First-principles data

- L12 TaIr3 (Pm-3m): WC DOS near EF (about ±0.2 eV) 0.372 states/eV per atom, average vF 6.069 10⁵ m/s
- Al2NP (P3m1): PBEsol min. optical phonon freq. at Γ (imag. as negative) 62.32 cm^-1
- InAl3P2Sb2 (Cm): HSE06 computed electronic band gap 1.31 eV
- infinite-layer CaCuO2, under uniaxial strain of -1% in the [100] direction: HSE06 DOS near EF (about ±0.2 eV) 0.139 states/eV per atom, E(ε) − E(0) 0.693 meV atom⁻¹, stress along the uniaxial loading direction (positive for tension) -1.929 GPa